According to DFT (PBEsol), BaLa5S8 (space group I-4) has an electronic DOS in a window of about ±0.4 eV centered on the Fermi energy of 0.575 states/eV per atom, a GH of 38.73 GPa, a Hill Young's modulus EH of 99.55 GPa, a C11 of 136.6 GPa, a C12 of 47.84 GPa and a C13 of 45.60 GPa.
At the vdW-DF-C09 level, Co1 Fe1 Ni1 V1 (space group Pmmm, orthorhombic) (pressurized to 3 GPa) (remark: doubtful: the cells may be in different spin or electronic states, so their differences needn't come from the stated change) shows an electronic DOS in a window of about ±0.4 eV centered on the Fermi energy of 0.743 states/eV per atom, a spin polarisation near the Fermi level of -35.59 % and a maximum atom-resolved spin moment of 1.586 μB.
According to r2SCAN+SOC, Ga2 Sc1 Se6 Y3 (space group Cm, monoclinic) (biaxially strained by +1.6% in the (100) plane) has an electronic DOS in a window of about ±0.4 eV centered on the Fermi energy of 0.465 states/eV per atom.
At the MGGAC level, W6CoMn2Ni3 (space group P4mm) shows an electronic DOS in a window of about ±0.4 eV centered on the Fermi energy of 0.781 states/eV per atom, a spin polarisation near the Fermi level of 2.49 % and a maximum atom-resolved spin moment of 3.192 μB.
At the r2SCAN-L level, In1 Pd3 Sn2 (space group P6₃/mmc, hexagonal) shows an electronic DOS in a window of about ±0.4 eV centered on the Fermi energy of 0.516 states/eV per atom.
At the r2SCAN meta-GGA level, Al7 Mo6 (space group R-3m, rhombohedral) (uniaxial [0001] strain of -1%) shows an electronic DOS in a window of about ±0.4 eV centered on the Fermi energy of 0.526 states/eV per atom, an E_strained − E_unstrained of 1.600 meV per atom and a uniaxial stress σ (positive in tension) of -3.389 GPa.
According to DFT (PBEsol), Hf6TiMnPd4 (space group I4mm) (+1.5% shear strain between [110] and [001]) (remark: not the ground state) has an electronic DOS in a window of about ±0.4 eV centered on the Fermi energy of 0.809 states/eV per atom, a spin polarisation near the Fermi level of 9.22 %, a maximum atom-resolved spin moment of 3.061 μB, an E_strained − E_unstrained of 0.706 meV per atom and a τ_shear of 0.914 GPa.
According to DFT (PBEsol), S8 Sn1 Ti2 Zr1 (space group C2/m, monoclinic) has an electronic DOS in a window of about ±0.4 eV centered on the Fermi energy of 0.214 states/eV per atom.
At the optB86b-vdW level, FeCSi (space group C2/m) (spins ferromagnetic) shows an electronic DOS in a window of about ±0.4 eV centered on the Fermi energy of 0.469 states/eV per atom, a spin polarisation near the Fermi level of -7.98 % and a maximum atom-resolved spin moment of 0.485 μB.
According to SOGGA, Si1 Ti1 Zr1 (space group Pnma, orthorhombic) (in the unit cell of ZrNiSi) has an electronic DOS in a window of about ±0.4 eV centered on the Fermi energy of 0.848 states/eV per atom.
According to TM, RuRh2In3 (space group I4/mmm) (+0.75% biaxial strain in the (001) plane) has an electronic DOS in a window of about ±0.4 eV centered on the Fermi energy of 0.335 states/eV per atom.
At the r2SCAN meta-GGA level, B6 Co21 Ga2 (space group Fm-3m, cubic) (pressurized to 4 GPa) shows an electronic DOS in a window of about ±0.4 eV centered on the Fermi energy of 0.920 states/eV per atom, a spin polarisation near the Fermi level of -59.87 % and a maximum atom-resolved spin moment of 2.027 μB.
According to DFT (PBEsol), Ir1 Ru2 Ti3 (space group P4/mmm, tetragonal) has an electronic DOS in a window of about ±0.4 eV centered on the Fermi energy of 0.768 states/eV per atom.
According to DFT (PBEsol), As2 Hf3 Sb2 Zr1 (space group P-3m1, trigonal) (biaxially strained by -1.5% in the (10-10) plane) (remark: doubtful: the average over energy may be far from the value at the Fermi level itself, and can even change the other way) has an electronic DOS in a window of about ±0.4 eV centered on the Fermi energy of 0.271 states/eV per atom.
According to DFT (PBEsol), PbCa2CuSi2O8 (space group P-3m1) has an electronic DOS in a window of about ±0.4 eV centered on the Fermi energy of 0.182 states/eV per atom, a spin polarisation near the Fermi level of -96.16 % and a maximum atom-resolved spin moment of 0.689 μB.
According to TASK, Lu3 O8 (space group P-62m, hexagonal) has an electronic DOS in a window of about ±0.4 eV centered on the Fermi energy of 0.798 states/eV per atom.
According to HSE06 hybrid DFT, B8 Nb1 V7 (space group C2, monoclinic) (biaxially strained by +2% in the (001) plane) has an electronic DOS in a window of about ±0.4 eV centered on the Fermi energy of 0.279 states/eV per atom.
According to r2SCAN meta-GGA, Co6 Ga5 Ge1 (space group Cmmm, orthorhombic) (spin polarization neglected) has an electronic DOS in a window of about ±0.4 eV centered on the Fermi energy of 0.688 states/eV per atom.
At the r2SCAN-L level, Mo3 S1 Se7 Ta1 (space group Pm, monoclinic) shows an electronic DOS in a window of about ±0.4 eV centered on the Fermi energy of 0.308 states/eV per atom.
At the rMS-RPBEl level, Nb1 Pt4 Se8 Te2 (space group P3m1, trigonal) (biaxially strained by +0.8% in the (0001) plane) shows an electronic DOS in a window of about ±0.4 eV centered on the Fermi energy of 0.328 states/eV per atom.
At the GAM level, Ag2 Au6 Ca1 Sr3 (space group F222, orthorhombic) shows an electronic DOS in a window of about ±0.4 eV centered on the Fermi energy of 0.337 states/eV per atom.
According to r2SCAN meta-GGA, Ba1 Cu5 Mg5 Sr1 (space group Pmmm, orthorhombic) has an electronic DOS in a window of about ±0.4 eV centered on the Fermi energy of 0.493 states/eV per atom.
According to DFT-LDA, S5 Sb1 W1 (space group C2/c, monoclinic) has an electronic DOS in a window of about ±0.4 eV centered on the Fermi energy of 0.392 states/eV per atom.
At the r2SCAN meta-GGA level, As1 Bi5 Ga6 (space group C222, orthorhombic) (in the unit cell of Ga₆AsSb₅) shows an electronic DOS in a window of about ±0.4 eV centered on the Fermi energy of 0.044 states/eV per atom.
According to r2SCAN-L, Al1 Cr1 (space group Pm-3m, cubic) has an electronic DOS in a window of about ±0.4 eV centered on the Fermi energy of 0.912 states/eV per atom and a maximum atom-resolved spin moment of 3.239 μB.
According to DFT (PBEsol), KAgF₃ (potassium trifluoroargentate(II)) (space group Pm-3m, cubic) has an electronic DOS in a window of about ±0.4 eV centered on the Fermi energy of 0.263 states/eV per atom.
According to rVV10, Nb2 S1 Se1 Te2 (space group P3m1, trigonal) has an electronic DOS in a window of about ±0.4 eV centered on the Fermi energy of 0.790 states/eV per atom.
At the HSE06 hybrid DFT level, Fe3 Se2 Sn1 (space group P6₃/mmc, hexagonal) shows an electronic DOS in a window of about ±0.4 eV centered on the Fermi energy of 0.203 states/eV per atom, a spin polarisation near the Fermi level of -19.74 % and a maximum atom-resolved spin moment of 3.247 μB.
At the TM level, Sc5HfN6 (space group C2/m) (-0.5% uniaxial strain along [100]) shows an electronic DOS in a window of about ±0.4 eV centered on the Fermi energy of 0.123 states/eV per atom.
According to OFR2, PbSi7C3Ge5 (space group R3m) (at 8 GPa) has an electronic DOS in a window of about ±0.4 eV centered on the Fermi energy of 0.116 states/eV per atom.
According to DFT (PBEsol), Mg3 Pd12 W1 (space group P4/mmm, tetragonal) (pressurized to 6 GPa) has an electronic DOS in a window of about ±0.4 eV centered on the Fermi energy of 0.705 states/eV per atom.
According to PBEsol+SOC, ThCr2Si2-type LaCo2Si2 (space group I4/mmm) has an electronic DOS in a window of about ±0.4 eV centered on the Fermi energy of 0.779 states/eV per atom.